crystal; symmetry; system; functional; remark; result
TiGe; Cmcm; -; r2SCAN+SOC; -; "density of states within about 0.2 eV of the Fermi level 0.477 states/eV per atom; mean Fermi velocity 2.836 10⁵ m/s"
VIr3; Pm-3m; (311) surface, 4.6 Å film; HSE06; doubtful: it includes the strain energy of another functional's geometry; surface energy 3.40 J/m²
ordered InAs0.4Sb0.6(100); Imm2; film thickness 9.0 Å; r2SCAN; -; ionization potential 4.92 eV
MgHgBeS3(11-20); P3m1; film thickness 7.7 Å; PBEsol+D3; -; calculated smallest direct gap 1.943 eV
Co3Ni3Cu; P63/m; -; LDA; -; "density of states within about 0.4 eV of the Fermi level 1.233 states/eV per atom; spin polarisation near the Fermi level -64.36 %; largest spin moment on one atom 1.566 μB"
Pt5Ni4(110); I4/mmm; film thickness 11.3 Å; PBEsol; -; surface energy 2.22 J/m²
ordered Hg0.5Zn0.5Se0.5Te0.5; Pmn21; -; HSE06; -; calculated band gap 0.48 eV
Nb3Mo2Ru(010); Cmmm; film thickness 20.2 Å; r2SCAN+SOC; -; density of states within about 0.2 eV of the Fermi level 0.647 states/eV per atom
Sc5Te4; I4/m; neutral Te on the Sc site (12-fold site), periodic cell with 27 atoms; r2SCAN; -; "mean outward shift of the defect site's first shell of neighbours 0.049 Å; largest shift of a host atom 0.512 Å"
ZnGaNO(010); Pmc21; film thickness 16.7 Å; HSE12s; doubtful: it includes the strain energy of another functional's geometry; surface energy 1.49 J/m²
Ir2Co3NiAl2; Pmmm; -; MACE-MPA-0 (machine-learned potential); -; volume 12.5 Å³ per atom
AuCuInSn3; P3m1; neutral Au monovacancy (next to 1 Au, 1 In and 6 Sn), 36 atoms per supercell, pure elements as reference; vdW-DF-C09; doubtful: it includes the strain energy of another functional's geometry; formation energy 0.45 eV
Pt2Si (diplatinum silicide); P31m; Nb at the Pt position (4-fold site), 1 out of 18; r2SCAN; -; density of states within about 0.4 eV of the Fermi level 0.295 states/eV per atom
RuIr5(100); Cmmm; film thickness 7.6 Å; HSE06; -; work function 5.67 eV
Co5NiAl6; P2/m; Fe substituting for Al (site 3 of 3), 1 in 18; HSE06; -; "density of states within about 0.4 eV of the Fermi level 0.292 states/eV per atom; spin polarisation near the Fermi level -5.50 %; net spin moment of the cell 15.69 μB; largest spin moment on one atom 3.305 μB"
Pt2AuSn4; R-3m; (0001) surface, 9.2 Å film; PBEsol; -; work function 4.02 eV